Simulation summary

alpha-quartz silica, gallium substituting for silicon (Ga_Si), q = 0, S = 1/2, approximately C1 symmetry; PBEsol on HSE06 geometries (remark: HSE06, which gave the structure, may spread the hole too far); combined contribution of all gallium atoms to the net spin magnetisation -0.01 electrons; combined contribution of all oxygen atoms to the net spin magnetisation 1.02 electrons; combined contribution of all silicon atoms to the net spin magnetisation -0.01 electrons
a-HfO2 slab with 6.7 surface OH per nm², reaction [C4H4N]* + HfCl4 → Cl* + [C4H4N]HfCl3 at a full inhibitor layer of pyrrole (bound by pyrrole + OH* → C4H4N* + H2O; 3.3 per nm²), 1.19 nm² of surface per supercell; optB88-vdW//r2SCAN+rVV10 (remark: not checked against measurements; from a constrained structure, not a true saddle; one patch of a glass that a learned potential made; the products lie above the transition state); energy of the transition state with respect to the separated reactants -0.48 eV
decomposition of surface-bound AlHF2 to surface-bound AlHF and fluorine adatom on Mo(110); harmonic transition-state theory on r2SCAN+rVV10//rev-vdW-DF2 (remark: the same calculation in rev-vdW-DF2 missed its lab check on barriers); log10(k_rev/s⁻¹) at 300 °C, per site at unit coverages 12.1; log10 of the reactive sticking probability at 300 °C 0.0
zirconium silicate model compound Si(OH)3-OZr(OH)3 undergoing Si–O cleavage by HF combined with H3O⁺ in aqueous medium, associative mechanism, 3 additional explicit waters, preformed etchant complex at 1 mol/L; LC-ωPBE-D3(BJ)/SMD//B3LYP-D4 (remark: this method missed its lab check; the change with temperature is unreliable; the metal has fewer neighbors than in many solids, so may react far more easily than its film; the metal may hold too few waters; forms with a further bridge, which can be much lower, were left out); log10(k_Eyring/s⁻¹) per bond at 80 °C with 1 mol/L pre-associated etchant 5.6
Al(CH3)Cl2(ads) on RuAl(100) with Al termination; detailed balance with unit sticking on RPBE//rev-vdW-DF2 (remark: the same calculation in rev-vdW-DF2 missed its lab check on binding energies); base-10 logarithm of the desorption rate constant in s⁻¹ at 200 °C 4.1; base-10 logarithm of the desorption rate constant in s⁻¹ at 300 °C 6.5; base-10 logarithm of the desorption rate constant in s⁻¹ at 400 °C 8.1
Si2N2O in Cmc21, C on N's site, charge 0, spin 1/2, about C1 symmetry, nucleus: C with 3 Si at 1.80 to 1.81 Å, part of the defect and with the most spin; PBEsol on HSE06 geometries; isotropic ¹³C hyperfine coupling constant 46.6 MHz; b(¹³C) (where A∥ = a + 2b) 61.7 MHz; spin-up minus spin-down electron count in the atom's Voronoi cell 0.734 electrons
gas-phase reaction [Ta(OEt)5]2 → 2 Ta(OEt)5; PBE0-D3(BJ) (remark: not checked against measurements); ΔH_diss(298 K) 152.0 kJ/mol; entropy of reaction at 298 K and 1 bar 249 J/(mol K)
w-aluminum nitride, carbon–vacancy complex (C_N–V_N), lowest-energy structure on the migration pathway; PBEsol (remark: a rival form or path lies close; not checked against measurements); P_min (q = 0), lowest principal value of the elastic dipole tensor Pij (P > 0 for expansion) 0.8 eV; second-largest principal component of the elastic dipole tensor for charge state 0 (positive if the defect expands the lattice) 3.6 eV; largest principal value of the elastic dipole tensor in charge state 0 (positive for lattice expansion) 5.0 eV
an extra Na atom in amorphous Al2SiO5, charge +1, Fermi level at mid-gap, mean over cells' lowest sites; PBEsol on r2SCAN geometries (remark: not checked against measurements; a learned potential made the glass); formation energy with μ_Na = E(bulk Na) -2.23 eV; insertion energy relative to an isolated Na atom -3.38 eV
β-Si3N4 in P63/m, interstitial H next to interstitial O, net spin 0 μB at charge +1 and 1 μB at charge 0; HISS (remark: a lower electronic state was found; one charge is never the lowest (negative U); such values missed their lab check); vertical emission energy for radiative capture of an electron by the defect in charge state +1 0.53 eV; vertical optical transition energy for hole ionization at q = +1 6.09 eV
low-density amorphous InGaZnO4 (5.53 g/cm³), Ga atom (bonded to 5 O at 1.83 to 2.19 Å), melt-quench model no. 2, without defects; LAK on r2SCAN geometries (remark: such values missed their lab check; a learned potential made the glass); ⁷¹Ga quadrupolar coupling constant C_Q 25.8 MHz
otherwise H-terminated Si(110), reaction SbH3(g) → SbH2* + H* (dissociative adsorption) at two bonded surface atoms (bare Si and bare Si), slab model with a 1.25 nm² lateral cell; r2SCAN+rVV10 (remark: not checked against measurements); E_ads of the unreacted molecule (negative = bound) -0.53 eV; E(product) − E(separated reactants) -2.78 eV
zinc-blende indium phosphide in F-43m, oxygen in an interstitial position (O_i), charge-neutral; HSE06 (partly with r2SCAN force constants) + T-matrix and Boltzmann transport (remark: the same calculation in r2SCAN missed its lab check; rough, as an atom is too loosely held to be harmonic); concentration of defects at which the phonon thermal conductivity at room temperature falls by 10% 2.5e+18 cm⁻³; concentration of defects at which the phonon thermal conductivity at room temperature falls by 50% 4.3e+19 cm⁻³
gas-phase reaction MoOCl4 + HOSiH2OSiH2OH → Mo(OSiH2OSiH2OH)(OH)Cl4, second reactant: a molecular model of a pair of neighbouring silanols; surface modeled: silica; transition-state theory with Eckart tunneling on PBE0-D3(BJ)//ωB97X-D3(BJ) (ωB97X-V for some structures) (remark: not checked against measurements; a proton relay through the neighboring OH wasn't searched, and can be far lower); log10 of the high-pressure-limit rate constant (cm³ molecule⁻¹ s⁻¹) at 100 °C -27.1; log10 of the high-pressure-limit rate constant (cm³ molecule⁻¹ s⁻¹) at 200 °C -24.8; log10 of the high-pressure-limit rate constant (cm³ molecule⁻¹ s⁻¹) at 300 °C -23.3; log10 of the high-pressure-limit rate constant (cm³ molecule⁻¹ s⁻¹) at 400 °C -22.2
the gas-phase reaction RuO4 + Si(NH2)(OSiH3)3 → RuO3(NHSi(OSiH3)3)(OH), second reactant: a molecular model of an amino group on oxide; surface modeled: silicon oxynitride; ωB97X-D3(BJ) (remark: a species has a lower, rearranged form); Hirshfeld partial charge on Ru in the reaction product 1.01 e
monoclinic AlCu in C2/m, random distribution of Al on the Cu sublattice, 3.0 defects per 100 lattice sites, i.e. 6% of the Cu sublattice, static lattice, directionally averaged; PBEsol + Kubo-Greenwood (remark: not checked against measurements; the extrapolation to zero broadening is over 20% unsure); ρ0 8.5 μΩ·cm; residual resistivity per unit defect concentration 2.8 μΩ cm per % of sites
gas-phase reaction P(NEtMe)3 → P(NEtMe)2 + NEtMe; a collision-limit estimate on CCSD(T)//PBE0-D3(BJ) (remark: not checked against measurements); log10 of the upper limit to the high-pressure-limit rate constant (s⁻¹) at 200 °C -10.8; log10 of the upper limit to the high-pressure-limit rate constant (s⁻¹) at 300 °C -5.3; log10 of the upper limit to the high-pressure-limit rate constant (s⁻¹) at 400 °C -1.4
Rh2Sb in Pnma, r2SCAN structure, axes b < a < c; r2SCAN+SOC + Boltzmann transport with a constant relaxation time (remark: the same calculation in r2SCAN missed its lab check on Hall coefficients for a constant mean free path); ordinary low-field Hall coefficient RH for B ∥ a at 295 K (negative for electrons) 0.252 ×10⁻¹⁰ m³/C; low-field Hall coefficient R0 for H ∥ b at T = 295 K 8.40 ×10⁻¹⁰ m³/C; low-field ordinary Hall coefficient RH at 295 K for B ∥ c 4.13 ×10⁻¹⁰ m³/C; directionally averaged low-field Hall coefficient R0 at T = 295 K 4.26 ×10⁻¹⁰ m³/C
oxygen vacancy near the a-HfO2/a-In3GaZn2O8 interface, 2.9 Å into the amorphous In3GaZn2O8 from interface 1, total charge +1, reaction: H in the O vacancy → the vacancy + H on a nearby anion; r2SCAN (remark: one path at one site in one model; the products have a lower arrangement; not checked against measurements); backward barrier 0.76 eV; reaction energy (negative = exothermic) 0.42 eV
adsorbate-free Cu(100) surface, ordered monolayer of the alkyne C20H38 (R-C≡CH → RCC* + ½ H2, R = octadecyl); BEEF-vdW on rev-vdW-DF2 geometries (remark: not checked against measurements; a small difference, which magnifies errors); grafting energy per additional molecule between grafting densities of 3.94 and 4.51 nm⁻² (negative = favourable) -1.1 eV; grafting energy per additional molecule between grafting densities of 4.51 and 5.26 nm⁻² (negative = favourable) -0.8 eV
amorphous Ga-Zn-O with Ga:Zn = 1:2, Zn atom (with a share of the trapped electrons; neighbours O at 2.08, 2.10, 2.14 and 2.20 Å; nearest metal Zn at 2.52 Å; 4.44 Å from the defect) at interstitial H (charge -1; as a hydroxyl; nearest metals Ga at 2.4 Å, Zn at 2.5 Å, Zn at 2.5 Å, Zn at 2.6 Å and Zn at 3.0 Å); HSE06 ΔSCF on r2SCAN geometries (remark: not checked against measurements; a learned potential made the glass; it may ionize in a larger cell; metals trap two of the electrons, and in HSE06 such forms are almost never as stable as charge +1; without the cell's charged background, about 0.2 eV higher per unit of positive charge); core-electron binding energy shift ΔCEBE of Zn 2p from the Zn mean in the defect-free film -0.55 eV
free-standing 2H-MoS2 monolayer with Ru at the S site; dielectric-dependent range-separated hybrid r2SCAN; thermodynamically stable charge state with the Fermi level at mid-gap 0.00 e; maximum stable defect charge q_max 1 e; stable charge state, min. -1 e
the aqueous oxidation of the Si-Si bond of SiH(OSiH3)(SiH3)-SiH3 (a cluster model of silicon's native oxide) by HO2⁻, 3 further explicit waters, etchant at 1 mol/L, multistep oxidation; PBE0-D3(BJ)/SMD//B3LYP-D4 (remark: this method missed its lab check); ΔG(separated reactants → reactant complex) at 25 °C 23.6 kJ/mol; Gibbs free energy change at 25 °C from the separated reactants to transition state 1 (Si-O bond-forming step) 34.0 kJ/mol; G(adduct intermediate) − G(separated reactants) at 25 °C 2.7 kJ/mol; TS2 free energy relative to the sum of the isolated reactants (Si-O forms as Si-Si and O-O break with H transfer, T = 25 °C) 9.5 kJ/mol; Gibbs free energy of the product complex relative to the separated reactants at 25 °C -509.6 kJ/mol
amorphous In-Zn-O with In:Zn = 1:2, O atom (neighbours Zn at 1.95 Å (which has 4 O), In at 2.04 Å (5 O), In at 2.05 Å (4 O); 5.42 Å from the defect) at an O vacancy holding one H (charge 0; as H on metal; the missing O was bonded to 1 In and 2 Zn; nearest metals Zn at 1.8 Å, Zn at 2.0 Å, In at 2.1 Å, In at 3.2 Å and Zn at 3.3 Å); LAK on r2SCAN geometries (remark: not checked against measurements; a learned potential made the glass; it may ionize in a larger cell; this form is never the stable one in HSE06); ¹⁷O Fermi contact term -70.3 MHz; ¹⁷O hyperfine principal value (smallest in magnitude) -60.1 MHz; intermediate-magnitude principal value of the ¹⁷O hyperfine tensor -60.3 MHz; principal ¹⁷O hyperfine coupling constant of largest magnitude -90.6 MHz
dissociative electron attachment to gas-phase CH3CHF2 forming CH3⁻ and CHF2, parent molecule: 1,1-difluoroethane; ωB97M-V//ωB97X-D3(BJ) (remark: not checked against measurements); thermochemical threshold Eth(0 K) 4.09 eV
Y2Si2O7 in non-crystalline form, reaction Si-O + H2O → Si-OH + H-O of one molecule with one Si-O bond, at one 1.7 Å bond selected for low product energy, attacked Si coordinated by 4 O, leaving O by 2 Si and 1 Y, its other bonds at 128° and 139° to the breaking bond; PBE0-D3(BJ) on r2SCAN+rVV10 geometries (remark: not checked against measurements; a learned potential made the glass; other bonds change too; the search is unsure in glasses with a metal); ΔE(free molecule + empty glass → pre-reaction complex) -0.24 eV
zinc-blende gallium arsenide, germanium substituting for arsenic (Ge_As), net charge -1 e; r2SCAN; direction-independent on-site spring constant k of germanium 12.6 eV/Å²
clean (-111)-oriented monoclinic ZrO2 surface, Cl atom (bonded to 2 Zr of the surface) of reacted AlCl3 (split into AlCl2 (on O and Zr) and Cl (on Zr)), adsorbed at an areal density of 0.75/nm²; r2SCAN ΔSCF on r2SCAN+rVV10 geometries (remark: not checked against measurements; other products may be lower); Cl 2p3/2 core-level shift (CLS) from the line of Cl bound to Al in gas-phase AlCl3 -3.17 eV; initial-state Cl 2p3/2 chemical shift referenced to Al-bonded Cl in the free AlCl3 molecule -1.27 eV; Cl 2p3/2 core-level shift minus its initial-state part, relative to Cl bonded to Al in gas-phase AlCl3 -1.90 eV
gaseous AsF4, name: arsenic tetrafluoride; binary-encounter-Bethe (BEB) theory on Hartree-Fock orbitals with an ωB97M-V threshold (remark: not checked against measurements); ionization rate constant Kiz for Maxwellian electrons at Te = 2 eV 1.7e-17 m³/s; ionization rate constant Kiz for Maxwellian electrons at Te = 3 eV 2.2e-16 m³/s; ionization rate constant Kiz for Maxwellian electrons at Te = 5 eV 2.5e-15 m³/s; ionization rate constant Kiz for Maxwellian electrons at Te = 10 eV 2.2e-14 m³/s
Si-terminated TaSi2(10-12) slab with C substituted at one Si site 1.9 Å below the surface, relaxed C position: off-site; BEEF-vdW on rescaled rev-vdW-DF2 geometries (remark: the same calculation in rev-vdW-DF2 missed its lab check on pure metals); substitution energy E_subst with CH4 gas minus 2 H2 as the C source and solid Si as the Si sink 3.26 eV; E_seg (vs. equivalent site 4.2 Å deep, negative when this site is preferred) -1.05 eV
plasma-free ALD of Ru on Ru(0001) with Ru(CH2=CHCH=CH2)(C6H5C2H5) pulsed first, O2 second and H2 third, doses: 10 Pa for 2 s then 100 Pa for 10 s then 100 Pa for 10 s, with 5 s purges, PhEt: ethylbenzene; a mean-field microkinetic model on r2SCAN+rVV10//rev-vdW-DF2 (worse than guessing on published processes) (remark: this model missed its lab check; the precursor already loosens a ligand as it lands; the model has no sink for the precursor's carbon, so any that stays limits growth; no sign that the precursor is stable); upper edge of the ALD window within the scanned range of 50 to 400 °C 400 °C
O₂Si-back-bonded Si dangling bond near the SiO2/Si(001) interface of model 2, 0.9 Å into the amorphous SiO2 from interface 1, total charge 0, reaction: Si-H → H in one of that atom's back bonds; HISS + transition-state theory with a kT/h prefactor (remark: one path at one site in one model; the bonds that change differ from those named; a lower spin state wasn't relaxed; the same calculation in HSE06 missed its lab check); decadic logarithm of the forward rate constant in 1/s, corrected for zero-point energy, at 125 °C -20.4; decadic logarithm of the forward rate constant in 1/s, corrected for zero-point energy, at 400 °C -6.6; common logarithm of the zero-point-corrected back-reaction rate in s⁻¹ at 125 °C -4.7; common logarithm of the zero-point-corrected back-reaction rate in s⁻¹ at 400 °C 2.8